Computed values

the reaction CH3CH2OH* → CH2CH2OH* + H* on Mo(110) precovered with 5.3 Br per nm², 1.12 nm² cell; r2SCAN+rVV10//rev-vdW-DF2 (remark: not checked against measurements; the layer rearranges into a higher form than its reference, and a lower one may exist); energy change of the surface reaction, each species adsorbed on its own: -0.13 eV
HCO* dissociation to CO* + H* at the (100) surface of rhodium; rev-vdW-DF2 (remark: not checked against measurements); energy change of the surface reaction, each species adsorbed on its own: -0.65 eV
CH$_{3}$C(O)$_{2}$CHC(CH$_{3}$)O* dissociation to CH$_{3}$C(O)$_{2}$CHC(CH$_{2}$)O* + H* at the (100) surface of iridium; RPBE//rev-vdW-DF2 (remark: not checked against measurements); energy change of the surface reaction, each species adsorbed on its own: -0.60 eV